[MACE-MPA-0 (machine-learned potential)] In3B2SbAs4 in Imm2 (remark: without LO-TO splitting): highest zone-center phonon frequency = 409 cm⁻¹